Computed values

crystal  space group  case  theory  result
zinc-blende GeSi  F-43m  Na on Si's site  hybrid DFT (HSE06)  distance from the Na atom to its nearest neighbour, Ge (charge -3) 2.65 Å; displacement of the Na atom from the lattice site (charge -3) 1.16 Å
Ge  -  substitutional Na impurity  DFT (r2SCAN)  distance from the Na atom to its nearest neighbour, Ge (charge -1) 2.70 Å; displacement of the Na atom from the lattice site (charge -1) 1.34 Å; distance from the Na atom to its nearest neighbour, Ge (charge -3) 2.71 Å; displacement of the Na atom from the lattice site (charge -3) 1.28 Å